First-principles data

1. MeNH2 adsorbed on amorphous SiO2 with 4.1 OH per nm², coverage 0.69 per nm², intact: rev-vdW-DF2//r2SCAN+rVV10 (remark: the same calculation in r2SCAN+rVV10 missed its lab check; one small patch, and a learned potential made the glass; the surface is metastable, as it has a lower form) adsorption energy (negative if bound) -1.01 eV
2. AlH3(N(CH3)3) adsorbed on Al-terminated θ-CuAl2(001) precovered with 21.9 Cu per nm², 1.46 nm² cell: rev-vdW-DF2 (remark: this method missed its lab check on clean surfaces; the surface itself rearranges; the layer rearranges into a lower form than its reference; an adsorbed state may be short-lived; it may split as it lands; the layer has a lower arrangement that the search missed; the layer is metastable) adsorption energy (negative if bound) -2.54 eV, change in adsorption energy from the clean surface (positive if weaker) -0.79 eV
3. AlMe2Cl adsorbed on Si(100)-(2×1), with one NH2 and one H on each dimer, and every NH2 on the same side of the row, coverage 0.85 per nm², intact: CCSD(T)-corrected RPA+rSE//r2SCAN+rVV10 (remark: not checked against measurements; counts from the monomer, though the vapour can be largely dimers) adsorption energy (negative if bound) -1.60 eV
4. pyrrole adsorbed on bare α-Al2O3(0001), coverage 0.73 per nm², intact: RPBE-D3//r2SCAN+rVV10 adsorption energy (negative if bound) -1.24 eV
5. AlEt3 adsorbed on bare monoclinic HfO2(-111), coverage 0.76 per nm², intact: r2SCAN+rVV10 in VASP (remark: not checked against measurements; counts from the monomer, though the vapour can be largely dimers) adsorption energy (negative if bound) -2.77 eV
6. W(CO)6/β-Si3N4(0001) adsorption system with site densities of 6.0 per nm² for OH and 6.0 per nm² for NH, coverage 0.67 per nm², intact: HSE06-D3//r2SCAN+rVV10 (remark: not checked against measurements; the surface is metastable, as it has a lower form) adsorption energy (negative if bound) -0.69 eV
7. atomic H adsorbed on bare Cu(100), coverage 0.99 per nm²: RPA@PBEsol//r2SCAN+rVV10 adsorption energy (negative if bound) -2.44 eV
8. HCl adsorbate on a hydroxylated TiO2(001) anatase surface with a terminal OH coverage of 4.7 per nm², coverage 0.78 per nm², intact: r2SCAN+rVV10 (remark: not checked against measurements; the real surface's reconstruction is left out) adsorption energy (negative if bound) -0.53 eV